* cubic KNO3 (P4_332, No. 212): r2SCAN+rVV10 formation energy per atom -1.01 eV atom⁻¹ [experiment: KNO3 (Pnma): formation enthalpy -492.5 kJ/mol, or -1.021 eV/atom (298 K)]
* CoNi3Ge4 (Pmn21): r²SCAN formation energy per atom -0.23 eV atom⁻¹
* NiAs-type MnSe (P63/mmc): r²SCAN formation energy per atom -0.93 eV atom⁻¹ [experiment: MnSe (Fm-3m): formation enthalpy -37 kcal/mol (298 K)]
* orthorhombic V2W (Cmme, No. 67): r²SCAN formation energy per atom -0.02 eV atom⁻¹
* tetragonal CuAl3P2Se2 (P-4m2, No. 115): r²SCAN formation energy per atom -0.74 eV atom⁻¹
* AgCu4O5 (I4/m): r2SCAN+rVV10 formation energy per atom -0.53 eV atom⁻¹
* orthorhombic CaNi4Al (Cmmm, No. 65): PBEsol formation energy per atom -0.33 eV atom⁻¹
* InGaAs2 (Pca21): r2SCAN+rVV10 formation energy per atom -0.39 eV atom⁻¹
* orthorhombic Ba16Cu7ThHfTe7O48 (Amm2, No. 38): r2SCAN+U formation energy per atom -2.28 eV atom⁻¹
* La4O4SeS2 (Amm2): r2SCAN+rVV10 formation energy per atom -3.18 eV atom⁻¹
* cubic Mg3NF3 (Pm-3m, No. 221): r2SCAN+rVV10 formation energy per atom -2.85 eV atom⁻¹
* trigonal Cd2GeI4Cl2 (P-3m1, No. 164): r2SCAN+rVV10 formation energy per atom -0.78 eV atom⁻¹
* tetragonal SrSc39O5N35 (P4/m, No. 83): r²SCAN formation energy per atom -2.32 eV atom⁻¹
* cubic NiBe3 (Fm-3m, No. 225): r²SCAN formation energy per atom -0.26 eV atom⁻¹
* cubic Co24Ni5 (I-43m, No. 217): r²SCAN formation energy per atom 0.06 eV atom⁻¹
* monoclinic BaSnSi5N8 (Cm, No. 8): HSE06 formation energy per atom -1.02 eV atom⁻¹
* cubic Ba4Zr3TiO12 (Im-3m, No. 229): r2SCAN+rVV10 formation energy per atom -3.61 eV atom⁻¹
* monoclinic NaSc8HfW3C9F6 (Cm, No. 8): r²SCAN formation energy per atom -1.68 eV atom⁻¹
* Cu6Fe2SnS8 (P-4m2): r²SCAN formation energy per atom -0.46 eV atom⁻¹
* monoclinic ZnPd(BO3)2 (P2_1/c, No. 14): r2SCAN+rVV10 formation energy per atom -1.78 eV atom⁻¹
* CaNiO3 (Pnma): r2SCAN+U formation energy per atom -1.83 eV atom⁻¹
* triclinic Li2Mo3Se3S (P1, No. 1): r2SCAN+rVV10 formation energy per atom -0.93 eV atom⁻¹
* In4GeS4 (Pa-3): r²SCAN formation energy per atom -0.64 eV atom⁻¹
* tetragonal Li3Al2SbTe2Br2 (I-4m2, No. 119): r2SCAN+rVV10 formation energy per atom -1.05 eV atom⁻¹